Computed values

Task: estimate the r²SCAN result for Al$_{5}$Zn$_{3}$ in P$\bar{1}$.
Answer: imaginary part of the interband dielectric function at 0.5 eV 251, imaginary part of the interband dielectric function at 0.75 eV 151, imaginary part of the interband dielectric function at 1 eV 113, imaginary part of the interband dielectric function at 1.25 eV 85, imaginary part of the interband dielectric function at 1.5 eV 57 and imaginary part of the interband dielectric function at 2 eV 26